crystal	space group	functional	bulk modulus K [GPa]
Ca7 Co4 N12 Na5	Pm	r2SCAN meta-GGA	74